At the the RPA on a reaction (on r2SCAN's orbitals, with some energies from r2SCAN) level, tetragonal Nb2 O6 Sc1 [P42/mnm] (reaction: anode_Li) (remark: from its rivals) shows an average discharge voltage to a 0.05 V cutoff vs. Li metal (RPA) of 1.12 V.